Crystal & Space group & Method & Volume-normalized absorption cross section of a small nanosphere in water (400–700 nm) [μm²/μm³] & Volume-normalized absorption cross section of a small nanosphere in water (700–1350 nm) [μm²/μm³] \\
\hline
IrSi$_2$ & Fm$\bar{3}$m & DFT (r2SCAN) & 36 & 3.5 \\
LaPd2SbAs & P4/nmm & DFT (r2SCAN) & 18 & 8.1 \\